Calculated properties

| crystal | system | method | remark | defect segregation energy with respect to bulk CuAl2 (negative = bound) [eV] |
|---|---|---|---|---|
| diffusion of the Cu self-interstitial along the coincidence interface of Al-terminated θ-CuAl2(001) with N-terminated WC-type TaN(0001) | domain-matched at 3:15 surface unit cells, 15° twist, TaN carrying strains of 0.1% and -3.7% | r²SCAN | this method missed its lab check; an idealized interface | -1.28 |